Simulation summary

rock salt lanthanum antimonide (001) (19.6 Å film) was studied in DFT-PBE, where its work function equals 3.85 eV.
The (001) surface plane of Pt (platinum) (17.6 Å film) was studied in RPBE, where its work function equals 5.50 eV. In the lab, Pt (fcc, Fm-3m) shows a work function of 5.65 eV (298 K).
Within DFT-PBEsol, a sheet of TaMoSe4 (Cm) (2 layers) is found to have a work function of 5.53 eV.
The (11-20) surface plane of MoP (molybdenum phosphide) (P-6m2) (11.2 Å film) was studied in DFT-PBE, where its work function equals 4.54 eV.
Within DFT-PBEsol, Si2CGe (11-20) (R3m) (6.8 Å film) is found to have a work function of 4.52 eV.
Within DFT-r2SCAN, Si3C (100) (Pmn2_1) (8.4 Å film) is found to have a work function of 4.94 eV.
The (001) surface plane of Co2C (dicobalt carbide) (Pnnm) (5.7 Å film) was studied in DFT (LDA), where its work function equals 5.48 eV.
The (11-20) surface plane of MoN (molybdenum mononitride) (P6_3/mmc) (5.6 Å film) was studied in DFT (LDA), where its work function equals 4.48 eV. As measured, MoN (phase not stated) has a work function of 5.33 eV (capacitor top electrode material).
PdNiGeSi (010) (P2_1/m) (5.2 Å film) was studied in DFT-PBE, where its work function equals 4.51 eV.
The (110) surface of zinc-blende NbN (F-43m) (6.7 Å film) was studied in DFT-PBE, where its work function equals 4.16 eV. As measured, NbN (phase not stated) has a work function of 3.92 eV.
Within DFT-r2SCAN, the (001) surface plane of S phase (MgCuAl2) (3.5 Å film) is found to have a work function of 4.17 eV.
Within WC, a (0001)-oriented film of Co (cobalt) (about 14 Å thick, with Rh for the outermost Co) is found to have a work function of 5.42 eV.
Within DFT-PBEsol, ordered PtGe0.5Si0.5 (010) (Pmc2_1) (18.0 Å film) is found to have a work function of 4.71 eV.
Within PBE+D3(BJ), a sheet of NbSSe (P-3m1) (4 layers) is found to have a work function of 5.61 eV.
A (110)-oriented film of Mo (molybdenum) (about 9 Å thick) was studied in DFT (LDA), where its work function equals 4.89 eV.
Within WC, B2 TiFe (110) (4.1 Å film) is found to have a work function of 4.34 eV.
Within DFT-PBEsol, MnCoAl2 (110) (P4/mmm) (7.9 Å film) is found to have a work function of 4.77 eV.
Within DFT-PBE, HfSn (11-20) (R-3m) (9.6 Å film) is found to have a work function of 3.55 eV.
A two-dimensional crystal of ordered W0.5Mo0.5Te2 (Pmn2_1) (1 layer) was studied in r2SCAN+SOC, where its work function equals 4.48 eV.
Within DFT-r2SCAN, ordered Ta0.5Nb0.5C (11-20) (P-6m2) (6.0 Å film) is found to have a work function of 3.79 eV.
Within DFT-PBE, a (111)-oriented film of AuIn2 (about 11 Å thick) is found to have a work function of 3.99 eV.
The (11-20) surface of NiAs-type TiAs (P63/mmc) (3.6 Å film) was studied in DFT-PBEsol, where its work function equals 4.81 eV.
A (111)-oriented film of Au (gold) (about 7 Å thick, with Ag for the outermost Au) was studied in RPBE, where its work function equals 4.59 eV.
Within DFT-PBE, AgMg3 (0001) (P6_3/mmc) (12.2 Å film) is found to have a work function of 3.91 eV.
The (001) surface plane of TiN (titanium nitride) (6.3 Å film) was studied in DFT-PBE, where its work function equals 2.66 eV. Experiment gives TiN (Fm-3m) a work function of 4.6 eV.
TiNb (110) (I4_1/amd) (4.6 Å film) was studied in DFT-PBE, where its work function equals 3.86 eV.
monoclinic tungsten diphosphide (100) (3.7 Å film) was studied in DFT-PBEsol, where its work function equals 4.72 eV.
AuCuSn8 (010) (C222) (5.8 Å film) was studied in DFT-r2SCAN, where its work function equals 3.84 eV.
rhombohedral antimony (0001) (7.4 Å film) was studied in DFT-PBEsol, where its work function equals 4.37 eV. In the lab, Sb (R-3m) shows a work function of 4.55 eV (polycrystal, preferred literature value).
Within DFT-HSE06, the (001) surface of arsenopyrite-type RuSbTe (P21/c) (9.1 Å film) is found to have a work function of 4.51 eV.
hexagonal close-packed iridium (0001) (15.6 Å film) was studied in DFT-r2SCAN, where its work function equals 5.64 eV. In experiments on Ir (Fm-3m), the work function is 5.67 eV (one particular crystal face).
Within DFT-PBEsol, ordered Mg0.75Cd0.25 (111) (Pm-3m) (10.2 Å film) is found to have a work function of 3.95 eV.